| formula | case | functional | remark | nuclear quadrupole coupling constant C_Q of ¹⁷O [MHz] | quadrupolar asymmetry |
|---|---|---|---|---|---|
| a-InGaZnO4 | O atom (neighbours Ga at 1.80 Å (which has 4 O), Ga at 1.92 Å (5 O), In at 2.05 Å (6 O); 3.41 Å from the defect) at an O vacancy (charge +2; the missing O was bonded to 2 Ga and 1 Zn; nearest metals Ga at 2.3 Å, Zn at 2.6 Å, Ga at 3.0 Å, Ga at 3.4 Å and Zn at 3.4 Å) | r2SCAN meta-GGA | such values missed their lab check; a learned potential made the glass | 4.56 | 0.23 |